Computed values

formula, space group, case, functional, calculated electronic band gap [eV]
BaPbZr2O6, Pmm2, -1.5% biaxial strain in the (001) plane, DFT (LDA), 3.5